[r²SCAN] Al2Pt (Fm-3m, cubic), H bound to the Al vacancy, H coordinated by 1 Pt and 1 Al: shortest H-Pt distance = 1.74 Å, shortest H-Al distance = 1.87 Å, distance of H from the nearest ideal Al site (a vacated one) = 1.21 Å